DFT results

According to vdW-DF2, cubic Ti4FeRu3Al8 intermetallic (P-43m) has an energy of mixing from TiRuAl2 and TiFeAl2 in the F-43m structure of 1.771 meV/atom.